{"compound": "intralayer Mo interstitial in free-standing monolayer 2H-MoTe2", "method": "r2SCAN+rVV10 + SOC", "remark": "such values missed their lab check", "(0/−) CTL above the VBM [eV]": 1.00, "(0/−) CTL below the CBM [eV]": 0.04, "CTL (0/-1) w.r.t. vacuum [eV]": -3.95, "(−/2−) CTL above the VBM [eV]": 1.52, "(−/2−) CTL below the CBM [eV]": -0.49, "CTL (-1/-2) w.r.t. vacuum [eV]": -3.42}
{"compound": "α-quartz SiO2", "system": "Mg atom occupying a Si lattice site neighboring the O vacancy (MgSi–VO), in its lowest form at each charge", "method": "DD-r2SCAN", "remark": "its two charges lie on unlike sites or axes; not checked against measurements", "(−/2−) CTL above the VBM [eV]": 7.22, "pressure coefficient of the (-1/-2) charge transition level with respect to the valence band edge [meV/GPa]": -34, "d[EC − ε(-1/-2)]/dP [meV/GPa]": 163}
{"compound": "HfZrO4", "space_group": "No. 4", "system": "Ti interstitial defect (Ti(i)), an ordered alloy", "method": "r2SCAN with HSE06 band edges", "remark": "a lower state may be missing; less sure for a partly filled d or f shell; a charge may not be stable; the host's gap may be too narrow", "(2+/+) CTL above the VBM [eV]": 4.12, "(2+/+) CTL below the CBM [eV]": 1.59, "(+/0) CTL above the VBM [eV]": 4.28, "(+/0) CTL below the CBM [eV]": 1.42}
{"compound": "rutile SnO2", "space_group": "P42/mnm", "system": "F on O's site next to N on O's site, in its lowest form at each charge", "method": "hybrid DFT (HSE06)", "remark": "not checked against measurements", "(+/0) CTL above the VBM [eV]": 1.90, "pressure coefficient of the (+1/0) charge transition level with respect to the valence band edge [meV/GPa]": 0, "d[EC − ε(+1/0)]/dP [meV/GPa]": 55}
{"compound": "diamond (C)", "system": "Gd on a lattice site (GdC)", "method": "r2SCAN with HSE06 band edges", "remark": "not converged with the cell's size; the host's gap may be too narrow; this method missed its lab check; 4f levels left out", "(+/0) CTL above the VBM [eV]": 1.41, "(+/0) CTL below the CBM [eV]": 3.89, "(0/−) CTL above the VBM [eV]": 2.48, "(0/−) CTL below the CBM [eV]": 2.82}
{"compound": "one N atom replacing one O atom in amorphous In-Zn oxide (In:Zn atomic ratio 2:1)", "system": "at an O site originally bonded to In at 2.11 Å, In at 2.14 Å, In at 2.16 Å, Zn at 2.39 Å", "method": "hybrid DFT (HSE06)", "remark": "a learned potential made the glass; not checked against measurements, and a related check on crystals missed; one site in one model", "(+/−) CTL above the VBM [eV]": 1.91}
{"compound": "interstitial Cu in amorphous In2O3", "system": "mean over cells' lowest sites", "method": "r2SCAN+rVV10 on r2SCAN geometries", "remark": "not checked against measurements; a learned potential made the glass; charge or spin leaves the guest in some cells", "(2+/+) CTL above the VBM [eV]": 0.80}
{"compound": "S-substitutional Cl in freestanding ML 1T-SnS2", "method": "hybrid DFT (HSE06)", "remark": "a shallow level, mostly set by the cell's size; depends on the cell's size; such values missed their lab check", "(+/0) CTL above the VBM [eV]": 2.09, "(+/0) CTL below the CBM [eV]": 0.43, "CTL (+1/0) w.r.t. vacuum [eV]": -5.35}
{"compound": "rhombohedral MoS2", "system": "Sb atom occupying a S lattice site (SbS), on the 3a site with 3 Mo neighbours at a mean 2.40 Å", "method": "r2SCAN+rVV10 with HSE06 band edges + a hydrogenic model with r2SCAN's band mass", "remark": "this method missed its lab check", "(0/−) CTL above the VBM [eV]": 0.08, "(0/−) CTL below the CBM [eV]": 1.34}
{"compound": "diamond cubic Si", "space_group": "No. 227", "system": "Sn on a lattice site neighboring a C interstitial defect (Sn(Si)–C(i)), in its lowest form at each charge", "method": "DD-r2SCAN", "(+/0) CTL above the VBM [eV]": 0.30, "pressure coefficient of the (+1/0) charge transition level with respect to the valence band edge [meV/GPa]": -7, "d[EC − ε(+1/0)]/dP [meV/GPa]": -10}
{"compound": "h-BN", "space_group": "P63/mmc", "system": "Co on B's site", "method": "DD-RSH-CAM", "remark": "less sure for a partly filled d or f shell; a charge may not be stable; this method missed its lab check", "(−/2−) CTL above the VBM [eV]": 6.69, "(−/2−) CTL below the CBM [eV]": 0.04}
{"compound": "In4AsP3", "space_group": "No. 215", "system": "W interstitial defect (W(i)), an ordered alloy", "method": "hybrid DFT (HSE06)", "remark": "a lower state may be missing; spin-orbit coupling matters here, and is left out; less sure for a partly filled d or f shell; this method missed its lab check", "(3+/2+) CTL above the VBM [eV]": 0.39, "(3+/2+) CTL below the CBM [eV]": 0.76, "(2+/+) CTL above the VBM [eV]": 0.76, "(2+/+) CTL below the CBM [eV]": 0.39}
{"compound": "zinc-blende GaAs", "space_group": "F-43m", "system": "Bi on Ga's site", "method": "r2SCAN with HSE06 band edges", "remark": "spin-orbit coupling matters here, and is left out; a charge may not be stable", "(2+/+) CTL above the VBM [eV]": 0.23, "(2+/+) CTL below the CBM [eV]": 1.12}
{"compound": "monoclinic HfO2", "system": "Cr atom occupying a Hf lattice site (CrHf)", "method": "hybrid DFT (HSE06)", "remark": "less sure for a partly filled d or f shell; the host's gap may be too narrow; this method missed its lab check", "(+/0) CTL above the VBM [eV]": 0.71, "(+/0) CTL below the CBM [eV]": 4.97, "(0/−) CTL above the VBM [eV]": 1.46, "(0/−) CTL below the CBM [eV]": 4.22, "(−/2−) CTL above the VBM [eV]": 4.52, "(−/2−) CTL below the CBM [eV]": 1.16}
{"compound": "Zr-substitutional S in freestanding ML 1T-ZrS2", "method": "hybrid DFT (HSE06)", "remark": "one charge is never the lowest in HSE06 (negative U); such values missed their lab check", "(0/−) CTL above the VBM [eV]": 2.00, "(0/−) CTL below the CBM [eV]": 0.06, "CTL (0/-1) w.r.t. vacuum [eV]": -5.11, "(−/2−) CTL above the VBM [eV]": 1.73, "(−/2−) CTL below the CBM [eV]": 0.32, "CTL (-1/-2) w.r.t. vacuum [eV]": -5.38}
{"compound": "ZnInGaO4", "space_group": "R3m", "system": "Pb on In's site", "method": "hybrid DFT (HSE06)", "remark": "spin-orbit coupling matters here, and is left out; the host's gap may be too narrow; this method missed its lab check", "(+/−) CTL above the VBM [eV]": 2.67, "(+/−) CTL below the CBM [eV]": 0.36}
{"compound": "beta-Si3N4", "system": "Si vacancy (VSi), in its lowest form at each charge", "method": "DD-r2SCAN", "remark": "not checked against measurements", "(−/2−) CTL above the VBM [eV]": 2.30, "pressure coefficient of the (-1/-2) charge transition level with respect to the valence band edge [meV/GPa]": 1, "d[EC − ε(-1/-2)]/dP [meV/GPa]": 13}
{"compound": "4H-SiC", "space_group": "P63mc", "system": "Cl on C's site next to a vacancy of C, on the hexagonal site of C and the hexagonal site of C, net spin 1 μB at charge 0 and 0 μB at charge -1", "method": "hybrid DFT (HSE06)", "(0/−) CTL above the VBM [eV]": 2.82, "(0/−) CTL below the CBM [eV]": 0.32}
{"compound": "cubic In2O3", "system": "Ru interstitial defect (Ru(i))", "method": "DD-RSH-CAM", "remark": "a lower state may be missing; less sure for a partly filled d or f shell; an unsure finite-size correction; the carriers may be the host's own; a charge may not be stable; the host's gap may be too wide; this method missed its lab check", "(5+/4+) CTL above the VBM [eV]": 0.88, "(5+/4+) CTL below the CBM [eV]": 2.79}
{"compound": "wurtzite ZnO", "space_group": "No. 186", "system": "N atom occupying an O lattice site (NO)", "method": "G0W0@r2SCAN + r2SCAN relaxation energies", "remark": "the host's gap may be too narrow; not converged with the cell's size; not checked against measurements", "(0/−) CTL above the VBM [eV]": 1.58, "experiment": "ZnO (P63mc): defect level above the valence band 1.45 eV (single crystal, for N, deep acceptor, N on O site, charge transition level, excitation photoluminescence)"}
{"compound": "alpha-Al2O3", "space_group": "No. 167", "system": "Se atom occupying an O lattice site (SeO), net spin 0 μB at charge +2 and 1 μB at charge +1", "method": "hybrid DFT (HSE06)", "remark": "one charge is never the lowest (negative U)", "(2+/+) CTL above the VBM [eV]": 2.36, "(2+/+) CTL below the CBM [eV]": 5.76}
{"compound": "1T-HfS2", "system": "Ge atom occupying a S lattice site (GeS)", "method": "DD-RSH-CAM", "remark": "not converged with the cell's size", "(4+/0) CTL above the VBM [eV]": 1.37, "(4+/0) CTL below the CBM [eV]": 0.67}
{"compound": "Al on W's site in free-standing monolayer 2H-WS2", "method": "dielectric-dependent range-separated hybrid r2SCAN", "remark": "such values missed their lab check", "(−/2−) CTL above the VBM [eV]": 2.54, "(−/2−) CTL below the CBM [eV]": 0.39, "CTL (-1/-2) w.r.t. vacuum [eV]": -3.89}
{"compound": "ScAl7N8", "space_group": "No. 8", "system": "Ni atom occupying an Al lattice site (NiAl), an ordered alloy, on the 2a site with 4 N neighbours at a mean 1.91 Å", "method": "hybrid DFT (HSE06)", "remark": "less sure for a partly filled d or f shell; a charge may not be stable; the carriers may be the host's own; the host's gap may be too narrow; this method missed its lab check", "(3+/+) CTL above the VBM [eV]": 0.15, "(3+/+) CTL below the CBM [eV]": 5.23}